First-principles data

| Crystal | Space group | Case | Method | Remark | Result |
|---|---|---|---|---|---|
| monoclinic germanium phosphide | C2/m | nitrogen at the phosphorus position, most favourable growth environment for this defect, position 4i, (x, y, z) = (0.34, 0, 0.32) | r²SCAN+rVV10 with HSE06 band edges | - | E_form at the VBM (q = 0) 1.62 eV; E_form at the VBM (q = -2) 4.34 eV |
| bixbyite In2O3 | Ia-3 | interstitial F | PBE0 | F_i can rearrange into a lower defect | (−1/0) charge transition level above the VBM 1.37 eV |
| Y₃ONS₂ | C2/m | fluorine at the oxygen position, in the growth limit that most favours this defect | r²SCAN with HSE06 band edges | further charges may be stable | midgap formation energy -1.11 eV |
| (111) PrAsSe surface | P4/nmm | Pr-terminated, with Se beneath | r²SCAN | - | Pr surface-atom displacement along the outward normal, referenced to the slab center -0.22 angstrom |
| lutetium pyrogermanate (Lu₂Ge₂O₇) | P1̄ | interstitial hydrogen | HSE | - | (−1/+1) charge transition level above the VBM 3.81 eV; (−1/+1) charge transition level below the CBM 1.49 eV |
| (101) CoC₈O₄F₄·4H₂O surface | P1̄ | terminated by H (out of OH), with O (out of OH) and H beneath | r²SCAN+U+rVV10 | - | directionally averaged tensile surface stress 0.3 N/m |
| Mg₂NbN₃ | C2/c | hole trapped by its own lattice distortion | r²SCAN | no self-trapped carrier was found | trapping energy E_trap 0.00 eV |
| monoclinic gallium oxide | - | pair made of silicon at the gallium position and iron at the gallium position | r²SCAN | - | Eb for Fe_{Ga}• + Si_{Ga}• → (Fe_{Ga}-Si_{Ga})•• (isolated defects minus complex) -0.30 eV; Eb for Fe_{Ga}× + Si_{Ga}• → (Fe_{Ga}-Si_{Ga})• (isolated defects minus complex) 0.04 eV; Eb for Fe_{Ga}′ + Si_{Ga}• → (Fe_{Ga}-Si_{Ga})× (isolated defects minus complex) 0.43 eV |